Calculated properties

| Formula | Space group | Functional | Result |
|---|---|---|---|
| Zr3GeAs2 | Immm | DFT (r2SCAN) | electrons per atom (filled shells, As 4s) 1.5; band centre from the Fermi level (filled shells, As 4s) -11.94 eV; electrons per atom (filled shells, As 4p) 3.8; band centre from the Fermi level (filled shells, As 4p) -3.99 eV |
| strontium rhodium zirconium oxide (Sr4Rh2ZrO9) | P321, trigonal | DFT (r2SCAN) | electrons per atom (filled shells, Rh 4d) 7.3; band centre from the valence band top (filled shells, Rh 4d) -2.60 eV; electrons per atom (filled shells, Zr 4d) 1.9; band centre from the valence band top (filled shells, Zr 4d) -4.16 eV; electrons per atom (filled shells, O 2p) 5.1; band centre from the valence band top (filled shells, O 2p) -3.48 eV |
| lithium protactinium telluride (Li2PaTe3) | C2/m, monoclinic | r2SCAN+rVV10 | electrons per atom (filled shells, Pa 6d) 2.5; electrons per atom (filled shells, Pa 5f) 1.8; band centre from the valence band top (filled shells, Pa 5f) -0.72 eV; electrons per atom (filled shells, Te 5s) 1.7; band centre from the valence band top (filled shells, Te 5s) -10.87 eV; electrons per atom (filled shells, Te 5p) 4.6 |
| Rb2Cu2CrS4 | P42/mcm | DFT (r2SCAN) | electrons per atom (filled shells, S 3p) 4.9; band centre from the valence band top (filled shells, S 3p) -3.71 eV |
| zirconium manganese boride (ZrMnB4) | Pbam, orthorhombic | DFT (r2SCAN) | electrons per atom (filled shells, Zr 4d) 2.9; band centre from the Fermi level (filled shells, Zr 4d) -4.11 eV; electrons per atom (filled shells, Mn 3d) 5.8; band centre from the Fermi level (filled shells, Mn 3d) -2.68 eV; electrons per atom (filled shells, B 2p) 2.6; band centre from the Fermi level (filled shells, B 2p) -5.39 eV |
| C16H15NO3 | P-1 | r2SCAN+rVV10 | electrons per atom (filled shells, N 2p) 3.4; band centre from the valence band top (filled shells, N 2p) -3.81 eV |
| intermetallic Nb7V | I4/mmm, tetragonal | DFT (r2SCAN) | electrons per atom (filled shells, Nb 4d) 4.3; band centre from the Fermi level (filled shells, Nb 4d) -1.71 eV; electrons per atom (filled shells, V 3d) 3.8; band centre from the Fermi level (filled shells, V 3d) -1.38 eV |
| uranium niobium oxide (UNb2O6) | C2/m, monoclinic | r2SCAN+U | electrons per atom (filled shells, O 2p) 4.8; band centre from the valence band top (filled shells, O 2p) -4.78 eV |
| Ni6SbSe2 | I4mm, tetragonal | DFT (r2SCAN) | electrons per atom (filled shells, Se 4p) 4.5; band centre from the Fermi level (filled shells, Se 4p) -5.12 eV |
| cesium strontium calcium fluoride (Cs2SrCaF6) | P4/mmm, tetragonal | DFT (r2SCAN) | electrons per atom (filled shells, Cs 5p) 5.9; band centre from the valence band top (filled shells, Cs 5p) -4.66 eV; electrons per atom (filled shells, F 2p) 5.8; band centre from the valence band top (filled shells, F 2p) -0.61 eV |
| intermetallic Ca2Au3Bi | P6/mmm, hexagonal | DFT (r2SCAN) | electrons per atom (filled shells, Au 5d) 9.8; band centre from the Fermi level (filled shells, Au 5d) -4.38 eV; electrons per atom (filled shells, Bi 6s) 1.9; band centre from the Fermi level (filled shells, Bi 6s) -11.33 eV; electrons per atom (filled shells, Bi 6p) 4.1; band centre from the Fermi level (filled shells, Bi 6p) -3.02 eV |
| scandium palladium nitride (Sc3PdN) | Pm-3m, cubic | DFT (r2SCAN) | electrons per atom (filled shells, Sc 3d) 1.7; band centre from the Fermi level (filled shells, Sc 3d) -2.10 eV; electrons per atom (filled shells, Pd 4d) 9.3; band centre from the Fermi level (filled shells, Pd 4d) -2.97 eV; electrons per atom (filled shells, N 2p) 4.3; band centre from the Fermi level (filled shells, N 2p) -4.38 eV |
| SnN2I2 | C2/m | r2SCAN+rVV10 | electrons per atom (filled shells, I 5p) 5.2; band centre from the valence band top (filled shells, I 5p) -1.97 eV |
| AsGe3La2Pd4 | P4mm, tetragonal | DFT (r2SCAN) | electrons per atom (filled shells, Ge 4s) 1.4; band centre from the Fermi level (filled shells, Ge 4s) -8.94 eV; electrons per atom (filled shells, Ge 4p) 2.8; band centre from the Fermi level (filled shells, Ge 4p) -3.21 eV; electrons per atom (filled shells, As 4s) 1.5; band centre from the Fermi level (filled shells, As 4s) -11.66 eV |
| rubidium gold hydride (RbAuH2) | I4/mcm, tetragonal | DFT (r2SCAN) | electrons per atom (filled shells, Rb 4p) 6.0; band centre from the valence band top (filled shells, Rb 4p) -10.37 eV; electrons per atom (filled shells, Au 5d) 9.7; band centre from the valence band top (filled shells, Au 5d) -2.38 eV; electrons per atom (filled shells, H 1s) 1.4; band centre from the valence band top (filled shells, H 1s) -2.78 eV |
| Ta4MoIr5 | P4/mmm | DFT (r2SCAN) | electrons per atom (filled shells, Ta 5d) 3.9; band centre from the Fermi level (filled shells, Ta 5d) -2.91 eV; electrons per atom (filled shells, Mo 4d) 5.2; band centre from the Fermi level (filled shells, Mo 4d) -2.96 eV; electrons per atom (filled shells, Ir 5d) 7.9; band centre from the Fermi level (filled shells, Ir 5d) -3.40 eV |
| ruthenium iridium antimonide (RuIrSb6) | C2/m, monoclinic | r2SCAN+rVV10 | electrons per atom (filled shells, Sb 5p) 3.2; band centre from the Fermi level (filled shells, Sb 5p) -2.77 eV |
| strontium gallium germanide (Sr2Ga7Ge) | P-4m2, tetragonal | DFT (r2SCAN) | electrons per atom (filled shells, Ga 4s) 1.1; band centre from the Fermi level (filled shells, Ga 4s) -6.71 eV; electrons per atom (filled shells, Ga 4p) 2.3; band centre from the Fermi level (filled shells, Ga 4p) -3.56 eV; electrons per atom (filled shells, Ge 4s) 1.4; band centre from the Fermi level (filled shells, Ge 4s) -8.31 eV |
| copper aluminum tin sulfide (CuAlSnS4) | Imma, orthorhombic | DFT (r2SCAN) | electrons per atom (filled shells, Cu 3d) 9.7; band centre from the valence band top (filled shells, Cu 3d) -1.43 eV; electrons per atom (filled shells, Al 3p) 1.7; electrons per atom (filled shells, Sn 5s) 1.2; band centre from the valence band top (filled shells, Sn 5s) -8.29 eV; electrons per atom (filled shells, Sn 5p) 2.0 |
| MoFeP2 | P63/mmc | DFT (r2SCAN) | electrons per atom (filled shells, Mo 4d) 5.5; band centre from the Fermi level (filled shells, Mo 4d) -3.42 eV; electrons per atom (filled shells, Fe 3d) 6.9; band centre from the Fermi level (filled shells, Fe 3d) -2.80 eV; electrons per atom (filled shells, P 3p) 3.6; band centre from the Fermi level (filled shells, P 3p) -4.83 eV |
| KAu2SbS4 | I222 | r2SCAN+rVV10 | electrons per atom (filled shells, K 3p) 6.0; band centre from the valence band top (filled shells, K 3p) -13.55 eV; electrons per atom (filled shells, Au 5d) 9.6; band centre from the valence band top (filled shells, Au 5d) -3.25 eV; electrons per atom (filled shells, Sb 5s) 1.4; band centre from the valence band top (filled shells, Sb 5s) -11.21 eV |
| intermetallic Ti5CuBi3 | P6_3/mcm, hexagonal | DFT (r2SCAN) | electrons per atom (filled shells, Ti 3d) 3.1; band centre from the Fermi level (filled shells, Ti 3d) -1.55 eV; electrons per atom (filled shells, Cu 3d) 9.6; band centre from the Fermi level (filled shells, Cu 3d) -3.36 eV; electrons per atom (filled shells, Bi 6s) 1.6; band centre from the Fermi level (filled shells, Bi 6s) -12.00 eV |
| intermetallic Zr2PtAl3 | P6_3/mmc, hexagonal | DFT (r2SCAN) | electrons per atom (filled shells, Zr 4d) 3.1; band centre from the Fermi level (filled shells, Zr 4d) -1.67 eV; electrons per atom (filled shells, Pt 5d) 8.9; band centre from the Fermi level (filled shells, Pt 5d) -4.09 eV; electrons per atom (filled shells, Al 3p) 2.3; band centre from the Fermi level (filled shells, Al 3p) -3.41 eV |
| barium ytterbium indium sulfide (Ba3YbInS6) | R-3c, rhombohedral | r2SCAN+rVV10 | electrons per atom (filled shells, Ba 5p) 6.0; band centre from the valence band top (filled shells, Ba 5p) -11.81 eV; electrons per atom (filled shells, Yb 5d) 2.0; electrons per atom (filled shells, Yb 4f) 13.3; band centre from the valence band top (filled shells, Yb 4f) -1.62 eV; electrons per atom (filled shells, In 5s) 0.8 |
| barium titanium molybdenum oxide (Ba2TiMoO6) | I4/mmm, tetragonal | r2SCAN+U | electrons per atom (filled shells, Ba 5p) 5.9; band centre from the valence band top (filled shells, Ba 5p) -11.48 eV; electrons per atom (filled shells, Ti 3d) 2.0; band centre from the valence band top (filled shells, Ti 3d) -4.17 eV; electrons per atom (filled shells, Mo 4d) 3.8; band centre from the valence band top (filled shells, Mo 4d) -3.84 eV |
| Ni8GeSi7 | P-1 | DFT (r2SCAN) | electrons per atom (filled shells, Ni 3d) 8.9; band centre from the Fermi level (filled shells, Ni 3d) -3.02 eV; electrons per atom (filled shells, Ge 4s) 1.5; band centre from the Fermi level (filled shells, Ge 4s) -9.49 eV; electrons per atom (filled shells, Ge 4p) 2.9; band centre from the Fermi level (filled shells, Ge 4p) -4.67 eV |
| rubidium beryllium arsenide (RbBeAs) | C2/m, monoclinic | r2SCAN+rVV10 | electrons per atom (filled shells, Rb 4p) 6.0; band centre from the valence band top (filled shells, Rb 4p) -11.80 eV; electrons per atom (filled shells, As 4s) 1.4; band centre from the valence band top (filled shells, As 4s) -9.85 eV; electrons per atom (filled shells, As 4p) 4.0; band centre from the valence band top (filled shells, As 4p) -1.92 eV |
| Sc3Hf2Zr | P21/m | DFT (r2SCAN) | electrons per atom (filled shells, Sc 3d) 1.8; band centre from the Fermi level (filled shells, Sc 3d) -0.94 eV; electrons per atom (filled shells, Hf 5d) 3.1; band centre from the Fermi level (filled shells, Hf 5d) -1.18 eV; electrons per atom (filled shells, Zr 4d) 3.2; band centre from the Fermi level (filled shells, Zr 4d) -1.18 eV |
| BrLa3N2 | P6_3/mmc, hexagonal | DFT (r2SCAN) | electrons per atom (filled shells, La 5d) 1.7; band centre from the Fermi level (filled shells, La 5d) -2.65 eV; electrons per atom (filled shells, La 4f) 0.2; band centre from the Fermi level (filled shells, La 4f) -2.74 eV; electrons per atom (filled shells, N 2p) 3.9; band centre from the Fermi level (filled shells, N 2p) -3.30 eV |
| RbNa5P2 | Immm | r2SCAN+rVV10 | electrons per atom (filled shells, Rb 4p) 6.0; band centre from the valence band top (filled shells, Rb 4p) -12.01 eV; electrons per atom (filled shells, P 3p) 4.7; band centre from the valence band top (filled shells, P 3p) -0.75 eV |
| technetium arsenide (Tc2As3) | P-1, triclinic | DFT (r2SCAN) | electrons per atom (filled shells, Tc 4d) 6.2; band centre from the Fermi level (filled shells, Tc 4d) -2.85 eV; electrons per atom (filled shells, As 4s) 1.6; band centre from the Fermi level (filled shells, As 4s) -11.67 eV; electrons per atom (filled shells, As 4p) 3.3; band centre from the Fermi level (filled shells, As 4p) -4.10 eV |
| KNa2Sb | Fm-3m | r2SCAN+rVV10 | electrons per atom (filled shells, K 3p) 6.0; band centre from the valence band top (filled shells, K 3p) -15.05 eV; electrons per atom (filled shells, Sb 5s) 1.7; band centre from the valence band top (filled shells, Sb 5s) -7.86 eV; electrons per atom (filled shells, Sb 5p) 4.8; band centre from the valence band top (filled shells, Sb 5p) -0.99 eV |